Compound  System  Functional  Remark  Neodymium segregation energy relative to the mid-slab position, negative values favorable [eV per Nd]
freestanding Hf0.5Zr0.5O2 membrane with (001) faces and 6 cation layers, derived from the polar oIII polymorph (Pca2_1)  polar axis ∥ c, Hf–Zr alternating planes, 1×2 cell, 2(OH⁻ on +P face + H⁺ on −P face), 2 Nd on Hf and 1 V_O per 53 Å² cell, dopants at the +P surface, in its outermost cation layer  r2SCAN on r2SCAN+rVV10 geometries  the same calculation in r2SCAN+rVV10 missed its lab check; includes a lasting rearrangement of the host; the doped film is only metastable with the dopants in the middle; includes a rearrangement of a face with the dopants in the middle  -0.635